Computed values

Compound, Symmetry, Case, Theory, Remark, Result
amorphous HfO2 with a surface fluorine density of 6.7 nm⁻², -, "surface Hf atom (bonded to 7 O, and to F of the adsorbate; 3.7 Å below the adsorbate-free surface's top heavy atom) beside intact adsorbed ClF3, θ = 0.84 nm⁻²", r2SCAN on r2SCAN+rVV10 geometries, "one small patch, and a learned potential made the glass; the surface is metastable, as it has a lower form; partly dissociated, with a bond stretched by over 18%; at best metastable, as a reacted form is lower", "initial-state Bader charge of Hf (no core hole) 2.69 e; Bader charge on Hf in the core-hole state, including the charge of the hole 2.83 e"
an extra Rh atom in amorphous Sc2O3, -, Fermi level at mid-gap, r2SCAN, not checked against measurements; a learned potential made the glass, lowest-energy charge state 1 e
AlSb, F-43m, Br on Sb's site, r2SCAN+rVV10, -, "nearest-neighbor Br-Al distance (charge state 0) 2.53 Å; Δr(Br) from the lattice site, q = 0 1.02 Å"
ZnSe (F-43m) with a substitutional arsenic concentration of 1.4×10²¹ cm⁻³ (6.25% of the selenium sublattice), -, "non-SOC calculation, ordered array of neutral impurities, host at its undoped r2SCAN lattice constants", HSE06 on r2SCAN geometries, not checked against measurements, EV − EF (undoped host with the same number of holes in jellium) 0.238 eV
otherwise bare AlN(10-10), -, "reaction SiH4(g) + NH2* → NH(SiH3)* + H2(g) (exchange with a surface group; the two bonds swap partners) at a surface Al atom, N-H at a neighbouring site, 1.23 nm² periodic surface cell", transition-state theory on rev-vdW-DF2//r2SCAN+rVV10, not checked against measurements; other bonds change too, "common logarithm of the barrier-crossing frequency per free site, in s⁻¹, from the gas at 1 Torr and 1100 °C -2.0; common logarithm of the barrier-crossing frequency per free site, in s⁻¹, from the gas at 1 Torr and 1350 °C -1.3; common logarithm of the barrier-crossing frequency per free site, in s⁻¹, from the gas at 1 Torr and 1600 °C -0.8; log10 of the rate constant in s⁻¹ from the adsorbed state at 1100 °C 7.7"
H interstitial near the m-ZrO2(001)/a-SiO2 interface, -, "amorphous SiO2 layer, 0.1 Å away from interface 1, bonded to 1 oxygen when the charge is +1, and to 1 silicon and 1 zirconium when it is -1", HSE06, one site in one model; shallow levels aren't counted, stable charge state with the Fermi level at the VBM of monoclinic ZrO2 1 e; stable charge with the Fermi level at the CBM of monoclinic ZrO2 -1 e
gas-phase ion-pair formation e⁻ + Me2S2 → SMe⁺ (rearranged) + SMe⁻ + e⁻, -, parent molecule: dimethyl disulfide, CCSD(T)//ωB97X-D3(BJ), not checked against measurements, thermochemical onset at 0 K 8.76 eV
antipolar orthorhombic (Pbca) ZrO2 with Sr on 6.25% of the cation sites and compensating vacancies on 3.12% of the O sites, -, "clamped to the polar phase's (001) plane at +2% biaxial strain, in its own lowest orientation, one quasi-random Zr30Sr2O62 cell", r2SCAN, not checked against measurements, energy above the polar Pca2_1 film -23.6 meV per formula unit